Computed values

Formula	Symmetry	System	Functional	Remark	Result
thortveitite-type In2Ge2O7	-	+3.6% shear strain between [100] and [010]	MACE-MPA-0 (machine-learned potential)	-	elastic strain energy 2.499 meV/atom; τ 1.636 GPa
InGaAl2N4	I-4	+3% biaxial strain in the (001) plane	r2SCAN meta-GGA	-	elastic strain energy 14.79 meV/atom; direction-averaged in-plane stress σip (positive for tension) 6.586 GPa
PbSn5Se6	C2/m	+2.4% shear strain between [001] and [010]	r2SCAN meta-GGA	-	elastic strain energy 1.586 meV/atom; τ 0.771 GPa
rhombohedral Al4C3	R-3m	-4.5% uniaxial strain along [1-100], other dimensions held	DFT (PBEsol)	-	elastic strain energy 26.14 meV/atom; uniaxial normal stress (compression negative) -16.57 GPa
Sb2Se2Te	R3m	+2.4% uniaxial strain along [1-100], other dimensions held	r²SCAN+D3(BJ)	-	elastic strain energy 4.296 meV/atom; uniaxial normal stress (compression negative) 1.935 GPa
ScAlPAs	R3m	+1% biaxial strain in the (11-20) plane, other dimensions held	MS-B86bl	-	elastic strain energy 2.049 meV/atom; direction-averaged in-plane stress σip (positive for tension) 1.501 GPa
ScTaO4	C2/c	-1.2% biaxial strain in the (001) plane	PET-OMat-S+D3(BJ) (machine-learned potential)	-	elastic strain energy 2.396 meV/atom; direction-averaged in-plane stress σip (positive for tension) -3.012 GPa
Mo4S3SeTe4	P3m1	+1.6% biaxial strain in the (0001) plane	r²SCAN+rVV10	-	elastic strain energy 6.705 meV/atom; direction-averaged in-plane stress σip (positive for tension) 2.972 GPa
SnGeS4	I-4	+3% biaxial strain in the (100) plane	DFT (PBEsol)	-	elastic strain energy 5.903 meV/atom; direction-averaged in-plane stress σip (positive for tension) 1.176 GPa
cristobalite-type BAsO4	-	+2.4% biaxial strain in the (110) plane	DFT (PBEsol)	-	elastic strain energy 4.383 meV/atom; direction-averaged in-plane stress σip (positive for tension) 2.827 GPa
zinc-blende BAs	-	+1.6% uniaxial strain along [110]	GFN1-xTB (tight binding)	-	elastic strain energy 3.187 meV/atom; uniaxial normal stress (compression negative) 4.793 GPa
CdZnSnSe4	I-4	+1% biaxial strain in the (001) plane	PET-MAD-S 1.6 (machine-learned potential)	-	elastic strain energy 0.738 meV/atom; direction-averaged in-plane stress σip (positive for tension) 0.423 GPa
MgZnO2	R3m	-1% biaxial strain in the (0001) plane	r2SCAN meta-GGA	-	elastic strain energy 2.135 meV/atom; direction-averaged in-plane stress σip (positive for tension) -2.772 GPa
Si2GeSn	Cm	-1.5% uniaxial strain along [010], other dimensions held	GFN1-xTB (tight binding)	-	elastic strain energy 1.497 meV/atom; uniaxial normal stress (compression negative) -1.423 GPa
alpha-Sb2Te3	-	+1.6% uniaxial strain along [1-100], other dimensions held	HSE06+D3(BJ)	-	elastic strain energy 2.540 meV/atom; uniaxial normal stress (compression negative) 1.641 GPa
CdZn2S3	P3m1	+2.4% biaxial strain in the (11-20) plane, other dimensions held	PET-OMAD-S (machine-learned potential)	-	elastic strain energy 11.78 meV/atom; direction-averaged in-plane stress σip (positive for tension) 3.561 GPa
BeCN2	I-4m2	+2% uniaxial strain along [001]	DFT (PBEsol)	-	elastic strain energy 4.466 meV/atom; uniaxial normal stress (compression negative) 8.153 GPa
SnTaNbO6	Cm	+1% biaxial strain in the (001) plane, other dimensions held	DFT (PBEsol)	-	elastic strain energy 2.319 meV/atom; direction-averaged in-plane stress σip (positive for tension) 2.527 GPa
CsNO3	Pmmn	-1% biaxial strain in the (100) plane	DFT (PBEsol)	-	elastic strain energy 0.556 meV/atom; direction-averaged in-plane stress σip (positive for tension) -0.531 GPa
BeSe	P4/nmm	+0.5% uniaxial strain along [100]	r²SCAN+D3(BJ)	-	elastic strain energy 0.183 meV/atom; uniaxial normal stress (compression negative) 0.635 GPa
TiTaCr4	F-43m	-1% biaxial strain in the (110) plane	MACE-MPA-0 (machine-learned potential)	-	elastic strain energy 2.330 meV/atom; direction-averaged in-plane stress σip (positive for tension) -2.737 GPa
LaPdGe2Si	I4mm	+2% biaxial strain in the (100) plane, other dimensions held	r2SCAN meta-GGA	doubtful	elastic strain energy 9.805 meV/atom
Na3WO3F3	R3	+1.2% uniaxial strain along [0001]	AM05	-	elastic strain energy 0.297 meV/atom; uniaxial normal stress (compression negative) 0.581 GPa
Hf3ZrO8	P-4m2	-0.75% biaxial strain in the (100) plane	TM	-	elastic strain energy 1.376 meV/atom; direction-averaged in-plane stress σip (positive for tension) -2.369 GPa
B1 CdO	-	-2.4% uniaxial strain along [001], other dimensions held	r²SCAN+D3(BJ)	-	elastic strain energy 5.968 meV/atom; uniaxial normal stress (compression negative) -6.460 GPa
L12 Pt3Sn	Pm-3m	-1% biaxial strain in the (001) plane	PET-OMat-S (machine-learned potential)	-	elastic strain energy 2.390 meV/atom; direction-averaged in-plane stress σip (positive for tension) -2.338 GPa
ZnS	P63mc	+0.5% uniaxial strain along [1-100]	DFT (PBEsol)	-	elastic strain energy 0.149 meV/atom; uniaxial normal stress (compression negative) 0.502 GPa
GeSi7	P-4m2	-4.5% uniaxial strain along [001], other dimensions held	PET-OMAD-S (machine-learned potential)	-	elastic strain energy 17.15 meV/atom; uniaxial normal stress (compression negative) -6.026 GPa
stannite Cu2CdSiTe4	-	-1% uniaxial strain along [100]	r2SCAN meta-GGA	-	elastic strain energy 0.360 meV/atom; uniaxial normal stress (compression negative) -0.413 GPa
wurtzite SiC	-	-4.5% uniaxial strain along [0001], other dimensions held	DFT (PBEsol)	-	elastic strain energy 37.94 meV/atom; uniaxial normal stress (compression negative) -26.34 GPa
YAlO3	P3m1	-3% biaxial strain in the (0001) plane, other dimensions held	r2SCAN meta-GGA	-	elastic strain energy 29.89 meV/atom; direction-averaged in-plane stress σip (positive for tension) -13.56 GPa
Al2Tl2SSe3	P3m1	-1% biaxial strain in the (0001) plane	PET-OMat-S (machine-learned potential)	-	elastic strain energy 1.558 meV/atom; direction-averaged in-plane stress σip (positive for tension) -1.046 GPa